Calculated properties

- ZrV2SnSe8 (C2), isolated sheet, 2 layers thick: r2SCAN electron affinity (EA) 5.67 eV
- Na2HgSnSe4 (I-4), (100) surface, 6.7 Å film: HSE06 electron affinity (EA) 3.45 eV
- MgMn2F6 (R-3), (0001) facet, 10.1 Å thick film: HSE06 electron affinity (EA) 2.71 eV
- InTaO4 (Cmmm), (100) facet, 6.8 Å thick film: HSE06 electron affinity (EA) 5.28 eV
- MnFe2F8 (I-42m), (101) facet, 8.7 Å thick film: r2SCAN (remark: not the ground state) electron affinity (EA) 7.36 eV
- CaGe2As2 (R-3m), isolated sheet, 2 layers thick: HSEsol electron affinity (EA) 3.65 eV
- SnGe2SeTe2 (Cm), (010) surface, 8.3 Å film: r2SCAN electron affinity (EA) 4.13 eV
- RbZnP (P63/mmc), (11-20) surface, 10.1 Å film: r2SCAN electron affinity (EA) 2.10 eV
- K2CdGeSe4 (I-42m), (001) facet, 16.9 Å thick film: r2SCAN electron affinity (EA) 5.35 eV
- SnGeBi4Te8, sheet: HSE06 electron affinity (EA) 4.20 eV
- Sr2SnS3 (C2/c), (001) facet, 11.9 Å thick film: HSE06 electron affinity (EA) 1.38 eV
- Te2Se (R3m), isolated sheet, 2 layers thick: r²SCAN+D3(BJ) (remark: doubtful) electron affinity (EA) 5.35 eV
- La2NSeF (C2/m), (110) facet, 7.6 Å thick film: HSE06 (remark: doubtful: the cells may differ in a second way, such as a distortion that only some of them made, so their differences needn't come from the stated change) electron affinity (EA) 1.46 eV
- SrAuAs (I41md), (110) facet, 12.4 Å thick film: PBEsol electron affinity (EA) 3.55 eV
- BaAgSF (P4/nmm), (100) facet, 4.2 Å thick film: r2SCAN electron affinity (EA) 2.63 eV
- InRhF6 (C2/m), isolated sheet, 1 layer thick: rVV10 electron affinity (EA) 5.99 eV
- RuCoPbO6 (P312), (11-20) facet, 5.0 Å thick film: r2SCAN electron affinity (EA) 5.48 eV
- Ca2CdO3, (001) surface slab, slab thickness ca. 10 Å, Miller indices {110} in the underlying cubic lattice, Mg substitution at the outermost Ca positions: PBEsol electron affinity (EA) 3.53 eV
- Cd6S5Te (C2), (100) surface, 18.9 Å film: WC electron affinity (EA) 4.36 eV
- Y2SnTe4 (C2/m), (001) facet, 13.5 Å thick film: HSE06 electron affinity (EA) 4.31 eV
- In2SeS (P63mc), sheet, 4 layers: r²SCAN+D3(BJ)-ATM+SOC electron affinity (EA) 4.51 eV
- BaPdCl4 (Pbcn), (010) facet, 6.2 Å thick film: HISS electron affinity (EA) 3.70 eV
- RaAg2SnS4 (I222), (010) facet, 7.2 Å thick film: HSE12s electron affinity (EA) 3.74 eV
- Cs2NaCrF6 (Fm-3m), (110) facet, 12.2 Å thick film: HSE06 electron affinity (EA) 1.54 eV